Computed values

According to Boltzmann transport at a constant relaxation time (r2SCAN's bands fitted to HSE06's, with spin-orbit coupling), cubic RhSbTe (P213) (temperature: 600, bands: hse06) has a S (undoped, T = 600 K) of 420 uV/K.